With optB88-vdW, we obtain for neutral Ga on the S site in BaCu2GaS4 (I-42m, #121) (supercell size: 32 atoms, reference: pure elements) (remark: doubtful: it includes the strain energy of another functional's geometry) a formation energy of 2.05 eV.
Calculations on NaLa2FeO6 (R-3) with vdW-DF-cx yield a largest spin moment on one atom of 2.299 μB.
Calculations on NiAgIn4 (P4/mmm, #123) with r²SCAN+rVV10 yield a density of states within about 0.4 eV of the Fermi level of 0.378 states/eV per atom.
Calculations on the (010) surface of LaIrZn (Pnma) (8.3 Å film) with HSE06 (remark: doubtful: it includes the strain energy of another functional's geometry) yield a surface energy of 1.11 J/m2.
With r²SCAN, we obtain for the (100) surface of YFeCrSi2 (I-4m2) (5.8 Å film) a density of states within about 0.2 eV of the Fermi level of 0.622 states/eV per atom, a spin polarisation near the Fermi level of 6.49 % and a largest spin moment on one atom of 3.285 μB.
Calculations on the (100) surface of MgCd2Hg2Te5 (Imm2) (9.2 Å film) with LDA (remark: doubtful: it includes the strain energy of another functional's geometry) yield a surface energy of 0.32 J/m2.
Calculations on TiPd2 (C2/m, #12) with optPBE-vdW yield a density of states within about 0.4 eV of the Fermi level of 0.632 states/eV per atom.
Calculations on Pb4CdSTe4 (R-3m, #166) with HSE12 yield a calculated band gap of 1.01 eV.
Calculations on CoPd2PtNi8B4 (Cm, #8) with r²SCAN yield a net magnetic moment of 0.14 μB/atom.
Calculations on the (001) face of rubidium tetrabromoaurate(III) (RbAuBr4) (P21/c, #14) (thickness t = 4.4 Å) with sX-LDA yield an ionization energy of 7.31 eV.
Calculations on Mg on a lattice site in rhombohedral elemental antimony (on 1 of 32 sublattice sites) with PBEsol yield a density of states within about 0.4 eV of the Fermi level of 0.302 states/eV per atom.
Calculations on Ag4HgGe2S7 (Cc, #9) with GAM (remark: doubtful: it includes the strain energy of another functional's geometry) yield a formation energy of -0.17 eV/atom.
Calculations on an Al atom occupying a Ga lattice site in Ta10Ga6N (P-31m, #162) (on 1 of 12 sublattice sites) with HSE06 yield a substitution energy of 0.14 eV.
With HSE06, we obtain for a Lu atom occupying a Nb lattice site in niobium tetratelluride (NbTe4) (C2/c, #15) (on 1 of 6 sublattice sites) a calculated gap between filled and empty levels of 0.000 eV.
Calculations on a Li atom occupying a Mg lattice site (site 1 of 2) in Mg2ZrFeRh4 (P4/mmm, #123) (on 1 of 8 sublattice sites) with PBEsol yield a density of states within about 0.4 eV of the Fermi level of 0.427 states/eV per atom, a spin polarisation near the Fermi level of 6.97 %, a net spin moment of the cell of 16.68 μB and a largest spin moment on one atom of 3.215 μB.
Calculations on SrMg4O5 (C2/m) with PBEsol yield a volume of 11.2 Å³/atom.